1. V$_{3}$GaIn$_{2}$C$_{3}$Ge$_{3}$, two-dimensional crystal: WC (remark: doubtful: it includes the strain energy of another functional's geometry) energy of mixing from InVCGe and GaVCGe as such sheets -10.58 meV/atom